First-principles data

r2SCAN with HSE06 band edges gives H on Sb's site in Al8SbAs7 in F-43m (an ordered alloy, in the growth that favours it most, with chemical potentials relative to the elements of -0.71 eV for H and -0.54 eV for Sb) (remark: not checked against measurements) a ΔEf(q = +2) with the Fermi energy at the VBM of 1.53 eV, a ΔEf(q = +1) with the Fermi energy at the VBM of 2.29 eV, a ΔEf(q = 0) with the Fermi energy at the VBM of 2.84 eV, a ΔEf(q = -1) with the Fermi energy at the VBM of 4.52 eV, a ΔEf(q = -2) with the Fermi energy at the VBM of 6.22 eV and a defect formation energy E^f for a mid-gap Fermi level of 2.84 eV. transition-state theory on r2SCAN+rVV10 gives the reaction Ga-O-H* + ZrCl4 → Ga-O-ZrCl3* + HCl (next cycle's ligand exchange; following O-H* + GaMe3 → O-GaMe2* + CH4 and then O-GaMe2* + H2O → O-GaMe(OH)* + CH4 and then O-GaMe(OH)* + H2O → O-Ga(OH)2* + CH4; the grafted Ga is bonded to one O and one OH of the surface) on SiO₂(101) (α-cristobalite, 4.9 single silanols/nm²) (computational cell spanning 1.63 nm^2) (remark: this method missed its lab check on barriers; the products lie above the transition state; the starting surface has a lower form) a log10 k for the surface reaction of the adsorbed reactant (k in s⁻¹, 100 °C) of 0.6, a log10 k for the surface reaction of the adsorbed reactant (k in s⁻¹, 200 °C) of 3.3, a log10 k for the surface reaction of the adsorbed reactant (k in s⁻¹, 300 °C) of 5.0 and a log10 k for the surface reaction of the adsorbed reactant (k in s⁻¹, 400 °C) of 6.2. rev-vdW-DF2 predicts that a single Ru adatom on monolayer MoSe2 (remark: the same calculation in r2SCAN+rVV10 missed its lab check on barriers) has a hopping diffusion barrier E_hop along the lowest-barrier direction of 1.037 eV. rev-vdW-DF2 gives atomic B on the Si-terminated hexagonal MoSi2(10-11) surface (B at its most stable site, 1.4 atoms/nm²) a maximum host-atom displacement of 0.62 Å and a host-lattice distortion energy E_dist of 0.75 eV.